columbite titania by r²SCAN -> elastic Debye temperature 728.4 K; vs experiment: TiO2 (tetragonal): Debye temperature = 760 K (single crystal)
CaLaScO4 [I4mm, #107] by r²SCAN -> density 4.629 g/cm³, mean distance to the nearest neighbour 2.029 Å, lattice constant a 4.196 Å, mean distance from the Ca site to its 5 nearest neighbours 2.163 Å